{"compound": "amorphous oxide with a metal composition of In:Ga:Zn = 1:4:1", "system": "In atom (bonded to 5 O; 3.87 Å from the defect) at interstitial H (charge +1; as a hydroxyl; nearest metals Ga at 2.4 Å, Zn at 2.5 Å, Ga at 3.1 Å, Ga at 3.2 Å and Ga at 3.3 Å)", "method": "LAK on r2SCAN geometries", "remark": "such values missed their lab check, which had only other elements; a learned potential made the glass; includes a lasting rearrangement of the glass", "quadrupole coupling C_Q of ¹¹⁵In [MHz]": 251}
{"compound": "Al(CH3)2(Cp)(ads) → Al(CH3)2(ads) + Cp(ads) on RuAl(110) with Al/Ru termination", "method": "harmonic transition-state theory on r2SCAN+rVV10//rev-vdW-DF2", "remark": "the same calculation in rev-vdW-DF2 missed its lab check on barriers; an adsorbate's ring lies on the surface, and has nearly left its metal; the slab's lower magnetic state isn't used; further bonds break past the saddle", "log10 of the forward rate constant in s⁻¹ (200 °C)": 9.8, "log10 of the forward rate constant in s⁻¹ (300 °C)": 10.6, "log10 of the forward rate constant in s⁻¹ (400 °C)": 11.1}
{"compound": "amorphous In-Ga-O with In:Ga = 1:5", "system": "O atom (bonded to 1 In and 2 Ga; 2.44 Å from the defect) at interstitial H (charge -1; as H on metal; nearest metals Ga at 1.5 Å, Ga at 2.6 Å, Ga at 2.7 Å, In at 2.8 Å and Ga at 3.1 Å)", "method": "r²SCAN", "remark": "such values missed their lab check; a learned potential made the glass; usually not the lowest form at this charge; includes a lasting rearrangement of the glass", "quadrupole coupling C_Q of ¹⁷O [MHz]": 5.37, "field-gradient asymmetry η": 0.51}
{"compound": "product complex of the gas-phase protolysis Mo((CH3)3CN)2(N(CH3)2)2 + H2O2 → Mo((CH3)3CN)2(N(CH3)2)(OOH) + HN(CH3)2", "system": "total electron spin 0", "method": "PBE0-D3(BJ)//ωB97X-D3(BJ)", "remark": "not checked against measurements", "enthalpy at 298 K relative to the separated reactants [kJ/mol]": -89.2}
{"compound": "hydroxylated m-HfO2(-111) with 2.3 terminal OH, 2.3 bridging OH and 2.3 H2O per nm²", "system": "C atom (in C9H21O3Ti; bonded to 3 H and C; one of 6 alike) of the adsorbed product of the step O-H* + Ti(OiPr)4 → O-Ti(OiPr)3* + iPrOH, θ = 0.76 nm⁻²", "method": "r2SCAN on r2SCAN+rVV10 geometries", "remark": "the product may have lower forms", "Bader charge of C (ground state) [e]": 0.05, "Bader charge of C (with the core hole, counting its charge) [e]": -1.09, "adsorbate's gain of Bader electrons with the core hole (which overstates the charge transfer)": 0.13, "range of the initial-state C 1s shifts over the like atoms (highest less lowest) [eV]": 0.30}
{"compound": "NV", "space_group": "P-6m2", "system": "Ta diffusion via vacancies, replacing vanadium, with a vanadium-site vacancy as its partner", "method": "r²SCAN", "remark": "this method missed its lab check", "activation energy of diffusion at a fixed vacancy concentration [eV]": 2.50}
{"compound": "amorphous Ga-Zn-O with Ga:Zn = 1:1", "system": "Ga atom (bonded to 4 O; 3.44 Å from the defect) at an O vacancy with one H 2.2 Å away (charge -1; as H on metal; the missing O was bonded to 1 Ga and 3 Zn; the metals nearest to the vacant site are Zn at 1.5 Å, Zn at 1.9 Å, Zn at 2.1 Å, Ga at 2.3 Å and Ga at 3.4 Å)", "method": "LAK on r2SCAN geometries", "remark": "such values missed their lab check; a learned potential made the glass; the structure isn't a minimum in HSE06; metals trap two of the electrons", "quadrupole coupling C_Q of ⁷¹Ga [MHz]": 17.0}
{"compound": "short-circuited asymmetric capacitor of tetragonal BaTiO3 (001) (P4mm) on SrRuO3(001) with SrO termination, topped by Ag(001)", "system": "17 cation layers ending in TiO2, cubic perovskite SrRuO3 and fcc Ag coherently strained to the film, ideal abrupt interfaces, single-domain, P ↓, layers numbered downward from the top", "method": "r2SCAN+rVV10", "remark": "not checked against measurements", "mean cation Bader charge in cation plane 7 [e]": 2.28, "mean cation Bader charge in cation plane 8 [e]": 1.56, "mean cation Bader charge in cation plane 9 [e]": 2.28, "mean cation Bader charge in cation plane 10 [e]": 1.56, "mean cation Bader charge in cation plane 11 [e]": 2.29, "mean cation Bader charge in cation plane 12 [e]": 1.56}
{"compound": "surface reaction AlI3(ads) → AlI2(ads) + I(ads) on Al/Ni-terminated NiAl(110) initially covered with CO at 8.5 per nm²", "system": "in-plane cell area 0.94 nm²", "method": "harmonic transition-state theory on RPBE//rev-vdW-DF2", "remark": "may be too fast, as any rise to the separated fragments isn't counted; the reactant is unbound in this method, so this means little", "log10 of the forward rate constant in s⁻¹ (200 °C)": -5.2, "log10 of the forward rate constant in s⁻¹ (300 °C)": -2.3, "log10 of the forward rate constant in s⁻¹ (400 °C)": -0.2}
{"compound": "hydroxylated wurtzite ZnO (10-10) with terminal OH, bridging OH and H2O densities of 3.0, 3.0 and 3.0 nm⁻² respectively", "system": "reaction O-H* + SiH2(NEt2)2 → O-SiH2(NEt2)* + HNEt2 (first ligand exchange), A = 1.34 nm² per surface cell", "method": "HSE06-D3(BJ)//r2SCAN+rVV10", "remark": "r2SCAN+rVV10 missed its lab check on barriers; a higher saddle may lie on the way; a lower path may exist; the path ends above the lowest product, and the step's own rise may be far lower", "overall barrier (largest rise from any state to a later one, desorption included) [eV]": 1.03}
{"compound": "Ta", "space_group": "P4_2/mnm", "system": "He_i diffusion, along the fastest diffusion direction, nearly isotropic", "method": "r2SCAN + harmonic transition-state theory", "remark": "not checked against measurements", "log10 of the diffusivity in m²/s (100 °C)": -12.8, "log10 of the diffusivity in m²/s (400 °C)": -9.9, "log10 of the diffusivity in m²/s (800 °C)": -8.6, "activation energy of diffusion (Arrhenius slope at 400 °C) [eV]": 0.49, "log10 of the diffusion prefactor D0 in m²/s (400 °C)": -6.2}
{"compound": "the reaction H2O* → OH* + H* on Mo(321) precovered with 3.0 (CH3)3CN per nm²", "system": "1.67 nm² cell", "method": "optB88-vdW//rev-vdW-DF2", "remark": "the same calculation in rev-vdW-DF2 missed its lab check on clean surfaces' barriers; the layer has a lower arrangement that the search missed; counts from the reactant's rearranged layer; the top may be too high, as its layer is in a higher form than the reactant's; the search may have missed a lower arrangement of the layer", "reverse activation barrier from the separately adsorbed products [eV]": 2.18}
{"compound": "diamond (C)", "system": "substitutional Ge dopant adjacent to the C self-interstitial (Ge_C–C_i), charge -1, Cs symmetry, local vibrational mode: the 3rd highest of 5 found about its light atoms, mostly of atoms other than the defect's C", "method": "r²SCAN", "remark": "the defect has a further local mode, which wasn't calculated", "harmonic wavenumber [cm-1]": 1459}
{"compound": "hydroxylated α-Al2O3(0001), with 15.3 bridging OH per nm²", "system": "band of the skeletal bend at C bonded to three C and Ru (the lower in wavenumber of 2 such; one mode per cell) at the reacting site after the step O-H* + Ru(EtCp)2 → O-Ru(EtCp)* + EtCpH, 1.4 nm² cell", "method": "GGA-PBEsol", "remark": "not checked against measurements; the product may have lower forms", "infrared intensity (per cell, field normal to the surface) [km/mol]": 6.4}
{"compound": "bare silicon (001) wafer surface, 2×1 reconstructed", "system": "reaction AsH3(g) → AsH2* + H* (dissociative adsorption; AsH2 goes to the As atom and H to the Si atom) at the two atoms of one dimer (bare Si and bare As), A = 2.36 nm² per surface cell", "method": "rev-vdW-DF2//r2SCAN+rVV10", "remark": "not checked against measurements; the adsorbed state is at another site", "adsorption energy before reaction (negative if bound) [eV]": -0.87}
{"compound": "AsGa", "system": "B replacing Ga adjacent to Mg replacing Ga (BGa–MgGa), charge -1, Cs symmetry, local vibrational mode: the 5th highest of 6", "method": "r²SCAN", "harmonic wavenumber [cm-1]": 328, "harmonic wavenumber (²⁶Mg in place of ²⁴Mg at the defect's Mg) [cm-1]": 319}
{"compound": "GaInO4Zn", "space_group": "P2/m", "system": "W replacing Ga (WGa), Ga and Zn ordered in rows, charge +2, spin 1/2, about Cs symmetry, nucleus: Ga with 4 O at 1.87 to 1.92 Å, 3.26 Å from the atom with the most spin", "method": "DD-PBE0 on HSE06 geometries", "remark": "sensitive to the k-mesh", "quadrupole coupling eQVzz/h of ⁶⁹Ga [MHz]": -11.4, "net spin on the atom (in its Voronoi cell) [electrons]": 0.015}
{"compound": "reaction Rh(EtCp)(cod)* + O* → Rh(cyclo[CCH2CH2CHCHCH2CH2CH])(EtCp)* + OH* on Rh(100)", "system": "cod: 1,5-cyclooctadiene", "method": "harmonic transition-state theory on optB88-vdW//rev-vdW-DF2", "remark": "the same calculation in rev-vdW-DF2 missed its lab check on barriers; an adsorbate's ring lies on the surface, and has nearly left its metal", "log10 of the backward rate constant in s⁻¹ (300 °C, per site at unit coverages)": -13.9}
{"compound": "ZnTe", "space_group": "F-43m", "system": "Ge on Zn's site, in its lowest form at each charge", "method": "r²SCAN", "remark": "not checked against measurements", "relaxation volume (charge +2, Fermi level at the valence band top) [Å³]": 15.5, "relaxation volume (charge +2, Fermi level at the conduction band bottom) [Å³]": 47.9, "slope of the formation energy with tensile biaxial strain in the (001) plane (charge +2, Fermi level at the valence band top) [meV/%]": -44, "slope of the formation energy with tensile strain under uniaxial stress along [110] (charge +2, Fermi level at the valence band top) [meV/%]": -22}
{"compound": "inward diffusion of F at the Si-terminated C54-TiSi2(111) surface", "system": "axes a < b < c, 1.5 F atoms/nm², from its most stable site up to 2.15 Å deep to that 2.15 to 4.3 Å deep", "method": "BEEF-vdW on rescaled rev-vdW-DF2 geometries", "remark": "not checked against measurements; the clean surface is partly reconstructed; a lower route may have been missed; not the effective barrier, as the route passes a lower minimum that would trap the atom", "energy of the saddle point relative to the starting site (without zero-point energy) [eV]": 0.65}
{"compound": "β-Si3N4(0001) surface with 6.0 NH2/nm² and 6.0 NH/nm²", "system": "reaction N-SiF3* + NH3 → N-SiF2(NH2)* + HF (co-reactant's ligand exchange; following N-H* + SiF4 → N-SiF3* + HF; the grafted Si is bonded to one NH of the surface), in-plane supercell area of 1.50 nm²", "method": "transition-state theory on r2SCAN+rVV10", "remark": "this method missed its lab check on barriers; the products lie above the transition state", "log10 of the rate of crossing the barrier in s⁻¹ (from the gas at 1 Torr, per free site, 100 °C)": -2.7, "log10 of the rate of crossing the barrier in s⁻¹ (from the gas at 1 Torr, per free site, 200 °C)": -1.9, "log10 of the rate of crossing the barrier in s⁻¹ (from the gas at 1 Torr, per free site, 300 °C)": -1.3, "log10 of the rate of crossing the barrier in s⁻¹ (from the gas at 1 Torr, per free site, 400 °C)": -0.9, "log10 of the rate constant of crossing the barrier in s⁻¹ (from the adsorbed state, 100 °C)": 3.1, "log10 of the rate constant of crossing the barrier in s⁻¹ (from the adsorbed state, 200 °C)": 5.2}
{"compound": "amorphous oxide with a metal composition of In:Ga:Zn = 3:1:1", "system": "O atom (neighbours Ga at 1.86 Å (which has 4 O), Ga at 2.09 Å (4 O), In at 2.17 Å (6 O), In at 2.33 Å (6 O); 2.36 Å from the defect) at an O vacancy (charge 0; the missing O was bonded to 1 In and 2 Ga; nearest metals In at 1.5 Å, Ga at 1.6 Å, Ga at 2.4 Å, Zn at 2.7 Å and In at 3.4 Å), 1 eV line broadening, absolute energy scale set by the measured peak of ZnO", "method": "LAK with a full core hole on r2SCAN geometries", "remark": "such values missed their lab check; a learned potential made the glass", "onset of the O K-edge absorption (where the cross-section reaches 0.25 Mb) [eV]": 532.41, "centroid of the O K-edge absorption (over 528 to 548 eV) [eV]": 538.18, "peak energy of the O K-edge absorption (1st of 2 peaks) [eV]": 534.4, "peak energy of the O K-edge absorption (2nd of 2 peaks) [eV]": 538.4}
{"compound": "gas-phase dissociative electron attachment e⁻ + VH(vinyl)3 → VH(vinyl)2⁻ (rearranged) + C2H3", "method": "B2GP-PLYP-D3(BJ)//ωB97X-D3(BJ)", "remark": "not checked against measurements", "thermochemical threshold energy at 0 K [eV]": 1.35}
{"compound": "gaseous AsH2Me", "system": "name: methylarsine", "method": "binary-encounter-Bethe (BEB) theory on Hartree-Fock orbitals with an ωB97M-V threshold", "remark": "this method missed its lab check", "peak total electron-impact ionization cross section [Å²]": 7.78}
{"compound": "Hf_Al point defect close to the interface of amorphous HfO2 on amorphous Al2O3", "system": "interface 1, depth 1.1 Å into a-Al2O3, 5 oxygen neighbors", "method": "HSE06", "remark": "one site in one model; a metastable level; the glass itself may hold the carrier; this method missed its lab check", "transition level above valence band of amorphous HfO2 (+1/0) [eV]": 5.19, "transition level below conduction band of amorphous HfO2 (+1/0) [eV]": 0.37, "transition level above valence band of amorphous Al2O3 (+1/0) [eV]": 5.30, "transition level below conduction band of amorphous Al2O3 (+1/0) [eV]": 0.14}
{"compound": "OH/Ag(111), clean surface", "system": "associative (non-dissociative) adsorption at 0.87 nm⁻²", "method": "r2SCAN+rVV10", "shortest bond from adsorbate O to surface Ag [Å]": 2.26, "largest change in O-H bond length on adsorption [Å]": -0.011}
{"compound": "amorphous oxide with a metal composition of In:Ga:Zn = 5:1:3", "system": "O atom (bonded to 2 In and 2 Zn; 3.81 Å from the defect) at an O vacancy holding one H (charge +1; as H on metal; the missing O was bonded to 2 In and 2 Zn; nearest metals In at 1.9 Å, Zn at 2.0 Å, Zn at 2.4 Å, In at 2.6 Å and Ga at 3.5 Å)", "method": "r²SCAN", "remark": "such values missed their lab check; a learned potential made the glass", "quadrupole coupling C_Q of ¹⁷O [MHz]": -1.46, "field-gradient asymmetry η": 0.56}
{"compound": "reaction of SnHCl with H2 to form SnH2 and HCl in the gas phase", "method": "ωB97X-D3(BJ)", "Sn-H distance (new bond in the first product) [Å]": 1.76, "Sn-H Mayer bond order (new bond in the first product)": 0.97, "Hirshfeld charge on the Sn in the first product [e]": 0.28, "H-Cl distance (new bond in the second product) [Å]": 1.28, "H-Cl Mayer bond order (new bond in the second product)": 0.99}
{"compound": "Al2O3 on Al0.25Ga0.75N(0001)", "system": "N atom (bonded to 2 Al at 1.89 to 2.15 Å and 2 Ga at 1.94 to 1.96 Å; 3.2 Å from the defect's centre; 0.8 Å into the Al0.25Ga0.75N from the interface at the N face (000-1) of Al0.25Ga0.75N) at an N dangling bond (backed by three Al) (charge 0; spin moment 1 μB; 1.3 Å into the Al0.25Ga0.75N from the interface at the N face (000-1) of Al0.25Ga0.75N) in a stack", "method": "PBEsol ΔSCF on HSE06 geometries", "remark": "atoms' shifts narrowly missed their lab check; one small model of the interface; the glass has partly ordered", "initial-state part of the N 1s shift (relative to the same atom without the defect) [eV]": -0.01, "final-state (screening) part of the N 1s shift (relative to the same atom without the defect) [eV]": -0.03}
{"compound": "the gas-phase ligand exchange TaI5 + SiH(CH3)3 → TaHI4 + SiI(CH3)3", "method": "ωB97X-D3(BJ)", "activation entropy at 298 K and 1 bar (from separated reactants, singlet path) [J/(mol K)]": -178.6, "zero-point contribution to the activation enthalpy (from separated reactants, singlet path) [kJ/mol]": 2.7}
{"compound": "amorphous In-Zn-O with In:Zn = 1:5", "system": "Zn atom (neighbours O at 1.94, 1.95 and 1.95 Å; H at 1.65 Å; nearest metal Zn at 2.85 Å; 1.65 Å from the defect) at an O vacancy holding two H (charge 0; as two H on metals; the missing O was bonded to 2 In and 2 Zn; nearest metals Zn at 2.1 Å, Zn at 2.1 Å, In at 2.2 Å, In at 2.8 Å and Zn at 3.2 Å)", "method": "HSE06 ΔSCF on r2SCAN geometries", "remark": "not checked against measurements; a learned potential made the glass", "core-level Zn 2p binding-energy shift (relative to its element's mean in the defect-free film) [eV]": -0.11}
{"compound": "rutile TiO2", "space_group": "P42/mnm", "system": "Ga on Ti's site next to interstitial H, charge 0, C1 symmetry, atom: the defect's H, with 1 O and 1 Ti as neighbours", "method": "r²SCAN", "remark": "the perfect host has unstable modes in r2SCAN", "single-atom (Einstein) wavenumber (stiffest axis, with all other atoms held) [cm-1]": 3436, "single-atom (Einstein) wavenumber (middle axis, with all other atoms held) [cm-1]": 1042, "single-atom (Einstein) wavenumber (softest axis, with all other atoms held) [cm-1]": 754}